{"formula": "PuRu2Si2", "sg": "Fmmm", "case": "+2.4% (001) biaxial strain", "xc": "DFT-PBEsol", "remark": "not the ground state", "maximum distance from Pu to its first-shell neighbors [Å]": 3.220, "lattice strain perpendicular to the (001) planes [%]": -2.005}